Compound & Symmetry & Case & Functional & Result \\
\hline
NbMo3S4Se4 & Pmm2 & neutral Mo vacancy (site 1 of 3), 24-atom cell & rVV10 & average DOS within approximately ±0.4 eV of the Fermi level 0.676 states/eV per atom \\
Au4In2Sb & P2_1/m, No. 11 & point defect Va_{In}× (6-fold site), pure-element reservoirs, 28-atom supercell & DFT (r2SCAN) & formation energy 0.82 eV \\